First-principles data

[GGA-PBE] ZnBaAsF (space group P4/nmm, tetragonal), (100) surface plane, 6.3-Å-thick slab: ionization potential (IP) = 3.48 eV